| compound | symmetry | system | theory | remark | result |
|---|---|---|---|---|---|
| SrAl2Te4 | I422 | -0.75% biaxial strain in the (001) plane | DFT (PBEsol) | - | volume 31.6 Å³/atom |
| Er-Pt-Bi compound ErPtBi | F$\bar{4}$3m | (001) plane strained biaxially by +2% | DFT (PBEsol) | - | mean Fermi velocity 0.696 10⁵ m/s; spin polarisation near the Fermi level -90.35 %; largest spin moment on one atom 2.620 μB; mean in-plane stress, positive in tension 2.831 GPa |
| Nb-W compound Nb$_5$W$_3$ | P4/mmm | - | DFT (PBEsol) | - | elastic constant C33 352.1 GPa; elastic constant C44 47.29 GPa; Poisson's ratio (Hill average) 0.370; longitudinal speed of sound in a polycrystal 4.992 km/s; transverse speed of sound in a polycrystal 2.264 km/s; elastic Debye temperature 297.2 K |
| CsKAgSb (cesium potassium silver antimonide) | P2$_1$/m | (001) plane strained biaxially by -1.2% | HSE06 hybrid DFT | without LO-TO splitting | top optical phonon 188 cm-1 |